Calculated properties

## tetragonal Li2CuTaSe4 (space group P-42m)
r²SCAN results
crystallographic density Dx: 4.30 g/cm³
energy of cohesion: 4.13 eV per atom

## monoclinic Tl2ZnI4 (space group P21)
r²SCAN results
crystallographic density Dx: 5.69 g/cm³
formation energy ΔEcp relative to the most competing phases: -9 meV per atom
energy of cohesion: 2.27 eV per atom

## trigonal Ba4PtGa2 (space group P-3m1)
r²SCAN results
crystallographic density Dx: 4.95 g/cm³
formation energy ΔEcp relative to the most competing phases: 7 meV per atom
energy of cohesion: 3.37 eV per atom
N(EF): 0.39 per eV per atom

## orthorhombic CaZn2AsP (space group Pnma)
r²SCAN results
crystallographic density Dx: 4.64 g/cm³
formation energy ΔEcp relative to the most competing phases: 85 meV per atom
energy of cohesion: 3.00 eV per atom

## ScAl4B (space group P6/mmm)
r²SCAN results
crystallographic density Dx: 2.91 g/cm³
energy of cohesion: 4.17 eV per atom
N(EF): 0.419 per eV per atom

## cubic Nb4Mo3Pd (space group Im-3m)
r2SCAN+rVV10 results
crystallographic density Dx: 9.65 g/cm³
formation energy ΔEcp relative to the most competing phases: 51 meV per atom
energy of cohesion: 6.33 eV per atom
N(EF): 0.79 per eV per atom

## cubic Na3AgBr4 (space group Pm-3m)
r2SCAN+rVV10 results
crystallographic density Dx: 4.14 g/cm³
formation energy ΔEcp relative to the most competing phases: 6 meV per atom
energy of cohesion: 3.02 eV per atom

## Ba2AlTaO6 (space group Fm-3m)
r²SCAN results
crystallographic density Dx: 7.58 g/cm³
formation energy ΔEcp relative to the most competing phases: 0 meV per atom
energy of cohesion: 6.57 eV per atom

## Sn2(BF4)Cl3 (space group P31m)
vdW-DF2 results
crystallographic density Dx: 3.45 g/cm³

## rhombohedral CsPd2Se3 (space group R-3m)
r2SCAN+rVV10 results
crystallographic density Dx: 5.86 g/cm³
formation energy ΔEcp relative to the most competing phases: 4 meV per atom
energy of cohesion: 3.68 eV per atom

## triclinic BaAl2SeI6 (space group P1)
r2SCAN+rVV10 results
crystallographic density Dx: 4.12 g/cm³
energy of cohesion: 3.29 eV per atom

## ZrHCl (space group R-3m)
r2SCAN+rVV10 results
crystallographic density Dx: 4.66 g/cm³
formation energy ΔEcp relative to the most competing phases: 55 meV per atom
energy of cohesion: 4.50 eV per atom
N(EF): 0.27 per eV per atom

## tetragonal BiSn2Te2 (space group I4/mmm)
r²SCAN results
crystallographic density Dx: 7.13 g/cm³
formation energy ΔEcp relative to the most competing phases: 39 meV per atom
energy of cohesion: 2.84 eV per atom
N(EF): 0.05 per eV per atom

## hexagonal TiRuP2 (space group P-6m2)
r²SCAN results
crystallographic density Dx: 5.97 g/cm³
energy of cohesion: 5.16 eV per atom
N(EF): 0.715 per eV per atom

## orthorhombic Cs3Tl4Ca2Cl11 (space group Imm2)
r2SCAN+rVV10 results
crystallographic density Dx: 4.20 g/cm³
energy of cohesion: 3.53 eV per atom

## orthorhombic NiRhBi6 (space group Pmc21)
r2SCAN+rVV10 results
crystallographic density Dx: 11.12 g/cm³
formation energy ΔEcp relative to the most competing phases: 23 meV per atom
energy of cohesion: 3.32 eV per atom
N(EF): 0.38 per eV per atom

## tetragonal BaHfN2 (space group P4/nmm)
r²SCAN results
crystallographic density Dx: 7.96 g/cm³
formation energy ΔEcp relative to the most competing phases: -115 meV per atom
energy of cohesion: 6.09 eV per atom

## hexagonal BaGe3 (space group P63/mmc)
r2SCAN+rVV10 results
crystallographic density Dx: 5.78 g/cm³
formation energy ΔEcp relative to the most competing phases: 65 meV per atom
energy of cohesion: 4.02 eV per atom
N(EF): 0.33 per eV per atom

## NiRhH2 (space group C2/m)
PBEsol results
crystallographic density Dx: 9.50 g/cm³
N(EF): 0.92 per eV per atom

## orthorhombic KCd2SnBi (space group Cmcm), no spin
r²SCAN results
crystallographic density Dx: 6.24 g/cm³
energy of cohesion: 1.92 eV per atom
N(EF): 0.263 per eV per atom

## AgAuS (space group Pbcm)
r2SCAN+rVV10 results
crystallographic density Dx: 7.89 g/cm³
energy of cohesion: 3.43 eV per atom
expt.: AgAuS (petrovskaite): density 9.44 g/cm³ (X-ray density)

## SrRhPb3 (space group P4/nmm)
PBEsol results
crystallographic density Dx: 9.58 g/cm³
N(EF): 0.43 per eV per atom

## tetragonal Ti4Pt3 (space group P4/mmm)
PBEsol results
crystallographic density Dx: 11.18 g/cm³
N(EF): 1.11 per eV per atom

## monoclinic Na5PbSb (space group Cm)
r²SCAN results
crystallographic density Dx: 3.84 g/cm³
formation energy ΔEcp relative to the most competing phases: 106 meV per atom
energy of cohesion: 1.86 eV per atom
N(EF): 0.30 per eV per atom